At the LDA level, tetragonal InBiO2Se (space group I4mm) shows a density of states within about 0.2 eV of the Fermi level of 0.175 states/eV per atom. At the PBEsol level, rhombohedral Zr5C2N3 (space group R-3m) (+3% biaxial strain in the (0001) plane, other dimensions held) shows a density of states within about 0.2 eV of the Fermi level of 0.262 states/eV per atom, an energy relative to the unstrained cell of 39.21 meV/atom and a mean in-plane stress, positive in tension of 16.21 GPa. According to PBE, GeSiCSn (space group Cm) (+0.5% uniaxial strain along [001]) has a density of states within about 0.2 eV of the Fermi level of 0.285 states/eV per atom. According to PBE, RuCo4Cu (space group C2/m) has a density of states within about 0.2 eV of the Fermi level of 1.281 states/eV per atom, a spin polarisation near the Fermi level of -34.54 % and a largest spin moment on one atom of 1.537 μB. According to PBE+D3(BJ), SrLi (space group Pm-3m) has a density of states within about 0.2 eV of the Fermi level of 1.017 states/eV per atom and a mean Fermi velocity of 4.911 10⁵ m/s. According to PBEsol, cubic SnZnPt2 (space group F-43m) (at 16 GPa) has a density of states within about 0.2 eV of the Fermi level of 0.419 states/eV per atom and a mean Fermi velocity of 7.995 10⁵ m/s. At the PBEsol level, a freestanding sheet of NbSeS (on the lattice of MoSeS) shows a density of states within about 0.2 eV of the Fermi level of 0.949 states/eV per atom. According to PBEsol, monoclinic ordered NbW0.75Mo0.25 (space group Pm) (-3% biaxial strain in the (001) plane) has a density of states within about 0.2 eV of the Fermi level of 0.573 states/eV per atom. At the LDA level, tetragonal AlCuPt2 (space group P4/mmm) (+1.5% uniaxial strain along [110]) shows a density of states within about 0.2 eV of the Fermi level of 0.175 states/eV per atom, a mean Fermi velocity of 6.230 10⁵ m/s and an energy relative to the unstrained cell of 1.860 meV/atom. According to PBE, hexagonal MoC (space group P63/mmc) (at 10 GPa) has a density of states within about 0.2 eV of the Fermi level of 0.377 states/eV per atom. According to LAK, rhombohedral Ca2N (space group R-3m) has a density of states within about 0.2 eV of the Fermi level of 0.259 states/eV per atom and a mean Fermi velocity of 5.361 10⁵ m/s. At the optB88-vdW level, cubic Al3Cu (space group Pm-3m) shows a density of states within about 0.2 eV of the Fermi level of 0.350 states/eV per atom, a mean Fermi velocity of 12.50 10⁵ m/s and an energy relative to the C2/m structure of 17.80 meV/atom.